Simulation summary

Crystal & Theory & Remark & Mo-C bond length in the transition state (breaking bond) [Å] & Rigid-slab imaginary frequency at the first-order saddle point, given as a positive number [cm-1] & q$_{ads}$(TS), net Bader charge [e] & Change in forward activation energy on including zero-point energy [eV] \\
\hline
the reaction Mo(CH2CHCH2)Cp(CO)* → Mo(CH2CHCH2)(CO)* + (Cp)* on Mo(111) & rev-vdW-DF2 & DFT didn't follow the whole path & 2.61 & 88 & -2.01 & -0.12 \\